DFT results

HfMoN2 in P-6m2, no. 187, neutral V(Hf) center, 32-atom cell
functional: DFT-PBEsol
average DOS within approximately ±0.4 eV of the Fermi level: 0.345 states/eV per atom

Ag2GeSiTe4 in Fmm2, no. 42, Sn(Si) center, 16.7% Sn
functional: optPBE-vdW
average DOS within approximately ±0.4 eV of the Fermi level: 0.169 states/eV per atom